Calculated properties

PET-OMat-S (machine-learned potential) gives As in No. 221 a B_0 of 78 GPa. When As (R-3m) is measured, the bulk modulus is 63.1 GPa (298 K).

PBE predicts that Au in Fm-3m has a B_0 of 146 GPa. When Au (Fm-3m) is measured, the bulk modulus is 173.2 GPa (300 K).

MACE-MPA-0 (machine-learned potential) gives BaSnHfZrO6 in No. 160 a B_0 of 130 GPa.

PBEsol gives CuCo2BiO4 in No. 12 a B_0 of 162 GPa.

PET-MAD-S 1.6 (machine-learned potential) gives Nb6CN2 in No. 149 a B_0 of 217 GPa.

PET-MAD-S 1.6 (machine-learned potential) gives AgAlTe2 in No. 166 a B_0 of 58 GPa.

PBEsol predicts that MgGeNSb in No. 156 has a B_0 of 55 GPa.

PBEsol predicts that Hg2SeS in P-4m2 has a B_0 of 55 GPa.

MACE-MPA-0 (machine-learned potential) predicts that ZrGeTe in No. 129 (remark: doubtful: it relaxed to a cell whose proportions differ from the given one's by over 8%) has a B_0 of 90 GPa.

PET-OMat-S (machine-learned potential) gives In3PSb2 in P3m1 a B_0 of 41 GPa.

LDA gives face-centered cubic Cu a B_0 of 199 GPa. Experiment gives it a bulk modulus of 137 GPa (300 K).

SevenNet-0 (machine-learned potential) gives Sn3Si2GeSe12 in P1 a B_0 of 18 GPa.

PBE gives Ga3PAs2 in P3m1 a B_0 of 65 GPa.

LDA gives HgZnSeTe in No. 160 a B_0 of 53 GPa.

EAM (force field) predicts that W4Ti in No. 166 has a B_0 of 239 GPa.

PBE gives GaSc3N4 in No. 215 (on the lattice of GaY3N4) a B_0 of 60 GPa.